Calculated properties

monoclinic ZrO2 (P2_1/c), lanthanum–hydrogen defect pair (La_Zr–H_i), charge -1, spin 1/2, about C1 symmetry, nucleus: Zr with 7 O at 2.04 to 2.26 Å, 3.34 Å from the atom with the most spin by PBEsol on HSE06 geometries (remark: hardly checked against measurements for such a metal; this charge is never the stable one; the orbital term is left out, and may be large; the isotropic part lacks core polarization) → b(⁹¹Zr) (axial hf coupling, A∥ = a + 2b) -2.13 MHz
HfZrO4 (Pc), fluorine–gallium defect pair (F_O–Ga_Hf), polar orthorhombic phase, Hf and Zr in alternate (001) planes, charge -1, spin 1/2, on the O site with 2 Hf and 1 Zr at a mean 2.11 Å, about C1 symmetry, nucleus: Zr with 7 O at 2.01 to 2.30 Å, 3.45 Å from the atom with the most spin by PBEsol on HSE06 geometries (remark: this charge is never the stable one; the isotropic part lacks core polarization) → b(⁹¹Zr) (axial hf coupling, A∥ = a + 2b) -1.00 MHz